First-principles data

r2SCAN+D3(BJ) predicts that C₄H₆I₂N₂Zn (No. 63) has a calculated electronic band gap of 4.25 eV.